Computed values

Q: What does HSE06 on r²SCAN geometries give for the recoil ejection of SiHF from the surface of Si(100)-(2×1), with one H on each dimer atom, then modified (added HF: 0.8 per nm²) (kick along the outward normal to the group SiHF as a whole, which has 2 Si-Si bonds to the surface and whose Si lies 1.34 Å below the highest atom, 1.18 nm² cell at 0 K) (remark: the same calculation in r2SCAN missed its lab check on differences between elements' cohesive energies)?
A: The unrelaxed binding energy of SiHF (cost of removal as a neutral unit, all atoms fixed) is 4.41 eV.